- zirconia [Pca21, no. 29], polar orthorhombic, axes b < c < a, uniaxial tension along [001], other stresses relaxed: r2SCAN strain energy (at 8.8% tensile strain) 79.2 meV/atom, strain energy (at 10% tensile strain) 95.2 meV/atom
- amorphous In-Ga-Zn oxide (In:Ga:Zn = 10:1:1), O atom (bonded to 2 In and 1 Ga; to 3 In and 1 Ga without the defect; 3.86 Å from the defect) at an O vacancy (charge 0; the missing O was bonded to 4 In; nearest metals In at 1.5 Å, In at 1.9 Å, In at 2.4 Å, In at 2.6 Å and In at 3.7 Å): HSE06 on r2SCAN geometries (remark: such values missed their lab check; a learned potential made the glass; includes a lasting rearrangement of the glass) quadrupole coupling C_Q of ¹⁷O 5.52 MHz
- c-silicon, C_i-Au_Si pair, M_tot = 0 μ_B at q = -1, M_tot = 1 μ_B at q = -2: HSE06 (remark: the same atoms are lower as another defect; the spin is unsure; may be a broken-symmetry spin state; such values missed their lab check) relaxation energy (charge -1, from the geometry of charge -2) 0.10 eV, Huang Rhys factor (charge -1, from the geometry of charge -2) 4.8, effective phonon energy (charge -1, along the -1/-2 configuration coordinate) 21 meV, relaxation energy (charge -2, from the geometry of charge -1) 0.10 eV, Huang Rhys factor (charge -2, from the geometry of charge -1) 4.6, effective phonon energy (charge -2, along the -1/-2 configuration coordinate) 21 meV
- boron nitride [F-43m, no. 216], B_i center, net magnetization 0 μB (q = +1), 1 μB (q = 0), metastable geometry for q = 0: DD-r2SCAN mass-weighted displacement ΔQ between the charge states (+1/0) 0.89 amu^½ Å, largest displacement of an atom between the charge states (+1/0) 0.20 Å
- wurtzite aluminum nitride, V_N-Ge_Al pair, net magnetization 1 μB (q = -1), 0 μB (q = -2), metastable geometry for q = -2: HSE06 (remark: one charge is never the lowest (negative U); such values missed their lab check) relaxation energy (charge -1, from the geometry of charge -2) 0.95 eV, Huang Rhys factor (charge -1, from the geometry of charge -2) 25, effective phonon energy (charge -1, along the -1/-2 configuration coordinate) 32 meV, relaxation energy (charge -2, from the geometry of charge -1) 0.79 eV, Huang Rhys factor (charge -2, from the geometry of charge -1) 22, effective phonon energy (charge -2, along the -1/-2 configuration coordinate) 30 meV
- amorphous In-Ga-Zn oxide (In:Ga:Zn = 3:1:1), O atom (neighbours Zn at 2.02 Å (which has 5 O), In at 2.18 Å (6 O), In at 2.25 Å (6 O), In at 2.25 Å (6 O)), defect-free, quenched sample 7, 1 eV broadening, energy scale calibrated to ZnO's measured peak: LAK with a full core hole on r2SCAN geometries (remark: such values missed their lab check; a learned potential made the glass) onset of the O K-edge absorption (where the cross-section reaches 0.25 Mb) 531.83 eV, centroid of the O K-edge absorption (over 528 to 548 eV) 537.95 eV, peak energy of the O K-edge absorption (1st of 2 peaks) 533.5 eV, peak energy of the O K-edge absorption (2nd of 2 peaks) 539.0 eV
- cubic gallium arsenide, O_As-B_Ga pair, charge 0, spin 1/2, about C3v symmetry, nucleus: Ga with 4 As at 2.44 to 2.49 Å, 3.9 Å from the atom with the most spin, mean of 6 alike: PBEsol on HSE06 geometries (remark: this charge is never the stable one) net spin on the atom (in its Voronoi cell) 0.006 electrons
- rock salt-type ZnO:Na,Al (8.33% Na, 8.33% Al, relative to all cations), zero pressure, one Zn40Na4Al4O48 SQS: HSE06 on r2SCAN+rVV10 geometries (remark: not checked against measurements) highest filled level relative to the wurtzite phase's (aligned at the anions) -0.15 eV, lowest empty level relative to the wurtzite phase's (aligned at the anions) 0.38 eV
- unmodified cobalt (0001), ordered monolayer of the thiol C6H5F9S (R-SH → RS* + ½ H2, R = 1H,1H,2H,2H-perfluorohexyl), molecules packed at 3.81 per nm², 2 to a cell: optB88-vdW on rev-vdW-DF2 geometries (remark: not checked against measurements; uncertain by about 0.2 μB) change in the ferromagnetic slab's spin moment on coating -0.6 μB per molecule
- InP(100)-(2×2) surface whose top layer is P dimers, each with one H, etch step *PH + HCl(g) → Cl (on 2 In) + *PH-H (HCl splitting its H-Cl bond), 1.39 nm² surface cell: ωB97M-V//r2SCAN+rVV10 (remark: not checked against measurements) adsorption energy before reaction (negative if bound) -0.36 eV, reaction energy (from the separated reactants to the product) -1.08 eV
- zinc orthostannate [P4122, no. 91], Ir_Zn center, Wyckoff 4a site, 6-fold coordinated by O, mean neighbour distance 2.13 Å: DD-RSH-CAM distance from the Ir atom to its nearest neighbour, O (charge +3) 1.90 Å, displacement of the Ir atom from the lattice site (charge +3) 0.09 Å, distance from the Ir atom to its nearest neighbour, O (charge +2) 1.98 Å, displacement of the Ir atom from the lattice site (charge +2) 0.10 Å, distance from the Ir atom to its nearest neighbour, O (charge +1) 2.05 Å, displacement of the Ir atom from the lattice site (charge +1) 0.12 Å
- the gas-phase protolysis SiCl3F + HCl → SiCl4 + HF: ωB97X-D3(BJ) Si-Cl distance (new bond in the first product) 2.02 Å, Si-Cl Mayer bond order (new bond in the first product) 1.25, Hirshfeld charge on the Si in the first product 0.34 e, H-F distance (new bond in the second product) 0.93 Å, H-F Mayer bond order (new bond in the second product) 0.97